Computed values

RhCu (I41/amd), (001) surface, 11.1 Å film by hybrid DFT (HSE06) -> vacuum work function 4.91 eV
GaAl4BN6 (P3, no. 143), oxygen-for-nitrogen substitution (O_N) (site 1 of 4), 1 out of 18 by DFT-PBEsol -> M_tot per cell 0.926 Bohr magnetons, largest local spin magnetic moment μ_spin 0.120 Bohr magnetons
B3N2As (P3m1, no. 156), neutral arsenic vacancy (V_As) (site 1 of 2), relative to the pure elements, supercell of 48 atoms by DFT (r2SCAN) -> E_f -0.37 eV
SnSSe (C2/m, no. 12), freestanding sheet, number of layers: 1 by r2SCAN+D3(BJ) -> valence band maximum below the vacuum level 6.48 eV
L10 AuCu (P4/mmm), V substituting for Cu, 1 in 16 by vdW-DF2 -> DOS within ~0.4 eV of EF 0.377 states/eV per atom, spin polarisation in the vicinity of the Fermi level 13.50 %, M_tot per cell 2.068 Bohr magnetons, largest local spin magnetic moment μ_spin 1.858 Bohr magnetons
Ga5Al2N7 (R3m) by hybrid DFT (HSE06) -> calculated largest energy gap near the Fermi level 3.502 eV, calculated energy gap between occupied and unoccupied states 3.502 eV
Hf5Fe2Au (I4/mcm), neutral Fe-on-Au antisite, 32-atom cell by HSEsol -> DOS within ~0.4 eV of EF 0.668 states/eV per atom
BaPd2Ga (P63/mmc, no. 194), (11-20) surface, d_slab = 8.8 Å by HSEsol -> vacuum work function 3.08 eV
Ba5Au2Ga (Fmmm, no. 69) by vdW-DF-C09 -> DOS within ~0.4 eV of EF 0.946 states/eV per atom
La2Pd5Ge2 (P4/mmm, no. 123), neutral palladium vacancy (V_Pd) (14-fold site), 36 atoms per supercell by DFT-PBEsol -> DOS within ~0.4 eV of EF 0.511 states/eV per atom
MgCd3SeTe3 (Amm2, no. 38), neutral tellurium vacancy (V_Te) (next to 3 Cd and 1 Mg), 32 atoms per supercell by r2SCAN+D3(BJ) -> calculated largest energy gap near the Fermi level 1.492 eV, calculated energy gap between occupied and unoccupied states 1.492 eV
LaRu2NiGa4 (R-3m, no. 166) by DFT (r2SCAN) -> enthalpy of formation -0.46 eV/atom
PtSSe (P-3m1, no. 164), freestanding sheet, 3-layer by optB88-vdW (remark: doubtful) -> EA 4.50 eV
Sc4Pd2NiZn (R-3m, no. 166), silver-for-zinc substitution (Ag_Zn), 1 out of 4 by DFT (r2SCAN) -> cell parameter a 4.637 Å, c 22.66 Å, average bond length at the dopant site (14 nearest neighbors) 3.058 Å, ΔV/V (per-atom volumes) 0.474 %
Mg2Rh3In (P4/mmm) by r2SCAN+SOC -> DOS within ~0.2 eV of EF 0.404 states/eV per atom
Mg5Ga4Al4 (I4/m, no. 87), (110) surface, d_slab = 7.7 Å by DFT (r2SCAN) -> E_surf 0.90 J m⁻²
Ta2NbWSi8 (P2/m, no. 10), vanadium-for-tantalum substitution (site 2 of 2), 1 out of 8 by DFT (r2SCAN) -> substitution energy E_sub 0.18 eV
Pt5SnP (P4/mmm, no. 123), neutral platinum vacancy (V_Pt) (11-fold site), 28 atoms per supercell by DFT (r2SCAN) -> DOS within ~0.4 eV of EF 0.349 states/eV per atom
La8P3Se5 (R-3m), neutral Se vacancy (site 2 of 3), 32-atom cell, from the pure elements by DFT-PBEsol -> E_f 4.75 eV
Sr3Rh4Zn2, (001) film, about 8 Å thick (on the ordered crystal's own axes), with Ir for the outermost Rh by DFT-PBEsol -> spin polarisation in the vicinity of the Fermi level -11.72 %, largest local spin magnetic moment μ_spin 0.249 Bohr magnetons
Ta2RuCoSi2 (R-3m, no. 166), (11-20) surface, d_slab = 7.8 Å by hybrid DFT (HSE06) -> DOS within ~0.2 eV of EF 0.559 states/eV per atom
Ru5PtAg4Cu4 (P-1) by DFT-PBEsol -> enthalpy of formation 0.23 eV/atom
Ni2Cu13 (P-1, no. 2) by DFT-PBEsol (remark: without LO-TO splitting) -> highest optical phonon frequency at Γ 263 cm-1
MgLa2Y (C2/m, no. 12), (100) surface, d_slab = 13.1 Å by r2SCAN+SOC -> calculated band gap Eg 0.00 eV
CdS (Pmmn), As substituting for S (site 1 of 2), 1 in 12 by MACE-MPA-0 (machine-learned potential) -> substitution energy E_sub 1.30 eV
Nb3Ir (Pm-3n) by HISS -> DOS within ~0.4 eV of EF 0.396 states/eV per atom
KLa2TaO6 (R3, no. 146), tungsten-for-tantalum substitution (W_Ta), 1 out of 4 by r2SCAN+D3(BJ)-ATM -> M_tot per cell 1 Bohr magnetons, largest local spin magnetic moment μ_spin 0.434 Bohr magnetons
Nb4N5 (I4/m, no. 87), (100) surface, d_slab = 3.4 Å by HISS+SOC -> DOS within ~0.2 eV of EF 0.209 states/eV per atom
YSc4AlN6 (C2/m) by DFT-PBEsol -> bulk elastic modulus 202 GPa
Be2Zn2TeS3 (Cm, no. 8) by hybrid DFT (HSE06) (remark: doubtful: it includes the strain energy of another functional's geometry) -> formation energy referenced to the R3m phases of BeZnTe2 and BeZnS2 109.2 meV atom⁻¹
Tl8Ga (C2/m) by DFT-PBEsol -> cell parameter a 11.83 Å, unit-cell edge length b 11.55 Å, c 3.826 Å, theoretical density 11.43 g/cm3, average nearest-neighbour interatomic distance 3.236 Å, average distance from Ga to its 8 nearest neighbors 3.198 Å
Pd5Au (C2/m, no. 12) by MACE-MPA-0 (machine-learned potential) -> enthalpy of formation -0.03 eV/atom